Computed values

1. Mo(110), with half a layer of O in threefold hollows (2×1), B atom (in BH3; bonded to 3 H, and to O and Mo of the surface) of reacted B2H6 (split into B2H5 (on Mo and O) and H (on Mo)), coverage 0.89 per nm²: RPBE ΔSCF on r2SCAN+rVV10 geometries (remark: not checked against measurements; other products may be lower) B 1s CLS (reference: B bonded to 4 H and B in B₂H₆ gas, adsorbate-free surface WF added) -2.00 eV